Computed values

1. BaSrAlTaO6 in F-43m: DFT (r2SCAN) D_calc 7.17 g/cc, decomposition energy (negative if stable) 11 meV atom⁻¹, cohesion energy 6.57 eV/atom
2. Mg3V3O8 in R-3m: DFT (r2SCAN) D_calc 4.01 g/cc, decomposition energy (negative if stable) -1 meV atom⁻¹, cohesion energy 5.80 eV/atom